At the r²SCAN level, the H_i–O_i complex in zinc-blende SiGe (F-43m) (an ordered alloy, charge +1, C1 symmetry, atom: the defect's H, with 1 O as neighbours) (remark: further local modes may be missing) shows an on-site force constant along the stiffest axis (all other atoms fixed) of 40.7 eV/Å², a middle eigenvalue of the on-site force-constant matrix with all other atoms held fixed of 4.52 eV/Å², a lowest eigenvalue of the single-atom Hessian (all other atoms frozen) of 0.45 eV/Å² and a H − D isotopic difference in harmonic zero-point vibrational energy (ZPVE) of 84 meV. At the r²SCAN level, O on N's site next to Si on N's site in β-Si3N4 (P63/m) (charge -1, C1 symmetry, atom: the defect's O, with 2 Si as neighbours) shows an on-site force constant along the stiffest axis (all other atoms fixed) of 55.7 eV/Å², a middle eigenvalue of the on-site force-constant matrix with all other atoms held fixed of 12.1 eV/Å² and a lowest eigenvalue of the single-atom Hessian (all other atoms frozen) of 6.96 eV/Å². At the r²SCAN level, P_Si in tetragonal HfSiO4 (hafnium silicate) (I4_1/amd) (charge +1, D2d symmetry, atom: the defect's P, with 4 O as neighbours) shows an on-site force constant along the stiffest axis (all other atoms fixed) of 74.4 eV/Å², a middle eigenvalue of the on-site force-constant matrix with all other atoms held fixed of 56.6 eV/Å² and a lowest eigenvalue of the single-atom Hessian (all other atoms frozen) of 56.6 eV/Å². According to r²SCAN, the B_C–H_i complex in 4H-silicon carbide (P6_3mc) (4H polytype, charge 0, Cs symmetry, atom: the defect's B, with 1 H and 4 Si as neighbours) has an on-site force constant along the stiffest axis (all other atoms fixed) of 38.8 eV/Å², a middle eigenvalue of the on-site force-constant matrix with all other atoms held fixed of 26.1 eV/Å² and a lowest eigenvalue of the single-atom Hessian (all other atoms frozen) of 15.4 eV/Å². At the r²SCAN level, the B_Si–H_i complex in orthorhombic Si2N2O (disilicon dinitride oxide) (Cmc2_1) (charge 0, C1 symmetry, atom: the defect's B, with 3 N as neighbours) shows an on-site force constant along the stiffest axis (all other atoms fixed) of 37.9 eV/Å², a middle eigenvalue of the on-site force-constant matrix with all other atoms held fixed of 37.3 eV/Å² and a lowest eigenvalue of the single-atom Hessian (all other atoms frozen) of 12.1 eV/Å². At the r²SCAN level, the F_O–N_O complex in monoclinic InGaZnO4 (IGZO) (P2/m) (Ga and Zn ordered in rows, charge 0, C1 symmetry, atom: the defect's N, with 2 Ga and 2 Zn as neighbours) shows an on-site force constant along the stiffest axis (all other atoms fixed) of 25.8 eV/Å², a middle eigenvalue of the on-site force-constant matrix with all other atoms held fixed of 19.3 eV/Å² and a lowest eigenvalue of the single-atom Hessian (all other atoms frozen) of 13.1 eV/Å². According to r²SCAN, the C_Si–K_i complex in α-quartz silica (charge +1, C1 symmetry, atom: the defect's C, with 4 O and 1 K as neighbours) (remark: may depend on the cell's size and k-points) has an on-site force constant along the stiffest axis (all other atoms fixed) of 48.6 eV/Å², a middle eigenvalue of the on-site force-constant matrix with all other atoms held fixed of 37.3 eV/Å² and a lowest eigenvalue of the single-atom Hessian (all other atoms frozen) of 29.2 eV/Å². According to r²SCAN, interstitial F in diamond-cubic Ge (Fd-3m) (at the measured lattice, charge +1, C2 symmetry, atom: the defect's F, with 2 Ge as neighbours) has an on-site force constant along the stiffest axis (all other atoms fixed) of 17.0 eV/Å², a middle eigenvalue of the on-site force-constant matrix with all other atoms held fixed of 2.49 eV/Å² and a lowest eigenvalue of the single-atom Hessian (all other atoms frozen) of 0.46 eV/Å². At the r²SCAN level, H_i in rutile (titanium dioxide) (charge +1, Cs symmetry, atom: the defect's H, with 1 O and 1 Ti as neighbours) (remark: the perfect host has unstable modes in r2SCAN) shows an on-site force constant along the stiffest axis (all other atoms fixed) of 43.5 eV/Å², a middle eigenvalue of the on-site force-constant matrix with all other atoms held fixed of 3.92 eV/Å², a lowest eigenvalue of the single-atom Hessian (all other atoms frozen) of 1.93 eV/Å² and a H − D isotopic difference in harmonic zero-point vibrational energy (ZPVE) of 91 meV. According to r²SCAN, N on Si's site next to interstitial O in diamond cubic Si (Fd-3m) (charge +1, Cs symmetry, atom: the defect's O, with 2 Si as neighbours) has an on-site force constant along the stiffest axis (all other atoms fixed) of 56.7 eV/Å², a middle eigenvalue of the on-site force-constant matrix with all other atoms held fixed of 4.70 eV/Å² and a lowest eigenvalue of the single-atom Hessian (all other atoms frozen) of 1.92 eV/Å². At the r²SCAN level, the C_O–Si_Hf complex in monoclinic hafnia (charge +4, at a 3-fold site of O, C1 symmetry, atom: the defect's Si, with 4 O and 1 C as neighbours) shows an on-site force constant along the stiffest axis (all other atoms fixed) of 42.6 eV/Å², a middle eigenvalue of the on-site force-constant matrix with all other atoms held fixed of 29.2 eV/Å² and a lowest eigenvalue of the single-atom Hessian (all other atoms frozen) of 23.3 eV/Å². According to r²SCAN, C_O in m-zirconium dioxide (charge -2, at a 4-fold site of O, C1 symmetry, atom: the defect's C, with 4 Zr as neighbours) has an on-site force constant along the stiffest axis (all other atoms fixed) of 25.7 eV/Å², a middle eigenvalue of the on-site force-constant matrix with all other atoms held fixed of 19.3 eV/Å² and a lowest eigenvalue of the single-atom Hessian (all other atoms frozen) of 16.8 eV/Å². At the r²SCAN level, the V_Ga–H_i complex in monoclinic gallium(III) oxide (charge -2, at a 4-fold site of Ga, 4-fold site of Ga and a 4-fold site of Ga, C1 symmetry, atom: the defect's H, with 1 O as neighbours) shows an on-site force constant along the stiffest axis (all other atoms fixed) of 45.8 eV/Å², a middle eigenvalue of the on-site force-constant matrix with all other atoms held fixed of 2.64 eV/Å², a lowest eigenvalue of the single-atom Hessian (all other atoms frozen) of 1.57 eV/Å² and a H − D isotopic difference in harmonic zero-point vibrational energy (ZPVE) of 88 meV. According to r²SCAN, a vacancy of O next to interstitial H in rutile SnO2 (P42/mnm) (charge +1, C2v symmetry, atom: the defect's H, with 3 Sn and 1 O as neighbours) (remark: the H fills the vacancy) has an on-site force constant along the stiffest axis (all other atoms fixed) of 4.11 eV/Å², a middle eigenvalue of the on-site force-constant matrix with all other atoms held fixed of 2.49 eV/Å², a lowest eigenvalue of the single-atom Hessian (all other atoms frozen) of 2.28 eV/Å² and a H − D isotopic difference in harmonic zero-point vibrational energy (ZPVE) of 48 meV. According to r²SCAN, Cl on N's site in wurtzite GaN (P63mc) (charge +2, C3v symmetry, atom: the defect's Cl, with 4 Ga as neighbours) has an on-site force constant along the stiffest axis (all other atoms fixed) of 9.55 eV/Å², a middle eigenvalue of the on-site force-constant matrix with all other atoms held fixed of 9.25 eV/Å² and a lowest eigenvalue of the single-atom Hessian (all other atoms frozen) of 9.14 eV/Å². At the r²SCAN level, the F_S–H_i complex in molybdenite (molybdenum disulphide) (P6_3/mmc) (2H polytype, at the measured lattice, charge 0, Cs symmetry, atom: the defect's H, with 1 Mo and 1 F as neighbours) shows an on-site force constant along the stiffest axis (all other atoms fixed) of 16.2 eV/Å², a middle eigenvalue of the on-site force-constant matrix with all other atoms held fixed of 2.36 eV/Å², a lowest eigenvalue of the single-atom Hessian (all other atoms frozen) of 1.48 eV/Å² and a H − D isotopic difference in harmonic zero-point vibrational energy (ZPVE) of 63 meV. According to r²SCAN, the N_O–H_i complex in hexagonal lanthana (P-3m1) (charge 0, at a 6-fold site of O, C3v symmetry, atom: the defect's H, with 1 N and 3 La as neighbours) has an on-site force constant along the stiffest axis (all other atoms fixed) of 39.9 eV/Å², a middle eigenvalue of the on-site force-constant matrix with all other atoms held fixed of 2.41 eV/Å², a lowest eigenvalue of the single-atom Hessian (all other atoms frozen) of 2.33 eV/Å² and a H − D isotopic difference in harmonic zero-point vibrational energy (ZPVE) of 86 meV. At the r²SCAN level, the C_O–Cu_i complex in alpha-aluminum oxide (charge -1, C1 symmetry, atom: the defect's C, with 4 Al and 1 Cu as neighbours) shows an on-site force constant along the stiffest axis (all other atoms fixed) of 40.7 eV/Å², a middle eigenvalue of the on-site force-constant matrix with all other atoms held fixed of 32.9 eV/Å² and a lowest eigenvalue of the single-atom Hessian (all other atoms frozen) of 20.8 eV/Å². According to r²SCAN, the H_i–O_i complex in monoclinic HfZrO4 (HZO) (Pc) (polar orthorhombic phase, Hf and Zr in alternate (001) planes, charge -1, at a 3-fold site of O, C1 symmetry, atom: the defect's O, with 1 H, 1 Hf, 2 Zr and 4 O as neighbours) (remark: further local modes may be missing) has an on-site force constant along the stiffest axis (all other atoms fixed) of 48.2 eV/Å², a middle eigenvalue of the on-site force-constant matrix with all other atoms held fixed of 18.4 eV/Å² and a lowest eigenvalue of the single-atom Hessian (all other atoms frozen) of 11.3 eV/Å². According to r²SCAN, the H_i–O_i complex in bixbyite indium(III) oxide (Ia-3) (charge -1, C3 symmetry, atom: the defect's H, with 1 O as neighbours) has an on-site force constant along the stiffest axis (all other atoms fixed) of 47.7 eV/Å², a middle eigenvalue of the on-site force-constant matrix with all other atoms held fixed of 2.83 eV/Å², a lowest eigenvalue of the single-atom Hessian (all other atoms frozen) of 2.74 eV/Å² and a H − D isotopic difference in harmonic zero-point vibrational energy (ZPVE) of 94 meV. According to r²SCAN, the B_Al–H_i complex in wurtzite aluminum nitride (charge -1, Cs symmetry, atom: the defect's B, with 1 H and 3 N as neighbours) has an on-site force constant along the stiffest axis (all other atoms fixed) of 29.6 eV/Å², a middle eigenvalue of the on-site force-constant matrix with all other atoms held fixed of 17.4 eV/Å² and a lowest eigenvalue of the single-atom Hessian (all other atoms frozen) of 17.2 eV/Å². At the r²SCAN level, the Mg_B–H_i complex in hexagonal boron nitride (at the measured lattice, charge 0, Cs symmetry, atom: the defect's H, with 1 N and 1 Mg as neighbours) shows an on-site force constant along the stiffest axis (all other atoms fixed) of 39.1 eV/Å², a middle eigenvalue of the on-site force-constant matrix with all other atoms held fixed of 4.80 eV/Å², a lowest eigenvalue of the single-atom Hessian (all other atoms frozen) of 4.07 eV/Å² and a H − D isotopic difference in harmonic zero-point vibrational energy (ZPVE) of 96 meV. At the r²SCAN level, H_i in cubic MgO (magnesium oxide) (Fm-3m) (charge -1, Td symmetry, atom: the defect's H, with 4 Mg and 4 O as neighbours) shows an on-site force constant along the stiffest axis (all other atoms fixed) of 10.8 eV/Å², a middle eigenvalue of the on-site force-constant matrix with all other atoms held fixed of 10.8 eV/Å², a lowest eigenvalue of the single-atom Hessian (all other atoms frozen) of 10.8 eV/Å² and a H − D isotopic difference in harmonic zero-point vibrational energy (ZPVE) of 92 meV.